| Crystal | Case | Functional | Remark | Ru 3d5/2 core-level binding energy relative to EF (calibrated against one experimental peak) [eV] | Ru 3d5/2 chemical shift referenced to the substrate's own Ru 3d5/2 line [eV] |
|---|---|---|---|---|---|
| Ru(0001) surface with a 1/4 ML p(2×2) oxygen adlayer in hcp hollow sites | surface Ru atom (bonded to 9 Ru, and to O of the adsorbate; 1.2 Å below the adsorbate-free surface's top heavy atom) beside intact adsorbed SiMe3(OH), adsorption density 0.99 nm⁻² | RPBE ΔSCF on r²SCAN+rVV10 geometries | its lab check passed, but had no case like this | 279.71 | -0.28 |